{"formula": "RaY2NiO5", "sg": "Immm", "xc": "r2SCAN+U", "electric field gradient V_zz at Ra [×10²¹ V/m²]": -29.9, "asymmetry parameter η of the Ra EFG tensor": 0.68, "electric field gradient V_zz at Y [×10²¹ V/m²]": -5.59, "asymmetry parameter η of the Y EFG tensor": 0.62, "electric field gradient V_zz at Ni [×10²¹ V/m²]": -12.8, "asymmetry parameter η of the Ni EFG tensor": 0.04}
{"formula": "Sr₂CaAg₃", "sg": "#164", "xc": "r2SCAN meta-GGA", "electric field gradient V_zz at Ca [×10²¹ V/m²]": -0.15, "asymmetry parameter η of the Ca EFG tensor": 0.00, "absolute value of the nuclear quadrupole coupling constant of calcium [MHz]": 0.150, "Ca NQR frequency ν_NQR (highest line) [MHz]": 0.032}
{"formula": "Zr₂MnPd", "sg": "#123", "xc": "r2SCAN meta-GGA", "electric field gradient V_zz at Zr [×10²¹ V/m²]": -1.89, "asymmetry parameter η of the Zr EFG tensor": 0.00, "absolute value of the nuclear quadrupole coupling constant of zirconium [MHz]": 8.04, "Zr NQR frequency ν_NQR (highest line) [MHz]": 2.41, "electric field gradient V_zz at Mn [×10²¹ V/m²]": -0.73, "asymmetry parameter η of the Mn EFG tensor": 0.00}
{"formula": "AgCrTiS₄", "sg": "#24", "xc": "r2SCAN meta-GGA", "electric field gradient V_zz at Ag [×10²¹ V/m²]": -1.83, "asymmetry parameter η of the Ag EFG tensor": 0.44, "electric field gradient V_zz at Cr [×10²¹ V/m²]": -0.95, "asymmetry parameter η of the Cr EFG tensor": 0.27, "absolute value of the nuclear quadrupole coupling constant of chromium [MHz]": 3.45, "Cr NQR frequency ν_NQR (highest line) [MHz]": 1.75}